First-principles data

r²SCAN run on NaZnCO3F (space group P-6m2, hexagonal) finished: lattice constant a = 4.874 Å, lattice constant c = 3.804 Å, density = 3.551 g/cm³, mean distance to the nearest neighbour = 1.626 Å, shortest distance from O to its first shell of neighbours = 1.285 Å, longest distance from O to its first shell of neighbours = 1.285 Å